monoclinic MnMg₂Se₃ in #8, neutral V_Se defect (next to 2 Mg and 2 Mn), supercell of 30 atoms by r2SCAN meta-GGA (remark: not the ground state) => average outward relaxation of the first-neighbor shell around the defect -0.329 Å, largest displacement magnitude among host-lattice atoms 0.374 Å